First-principles data

When an O atom (bonded to 3 In and 1 Zn at 1.97 to 2.29 Å) in amorphous phase of InGaZnO<sub>4</sub> (3 K/ps quench) (pristine structure from quench run 4) is calculated with r²SCAN with semicore states (remark: such values missed their lab check; a learned potential made the glass), the ¹⁷O C_Q is -1.56 MHz.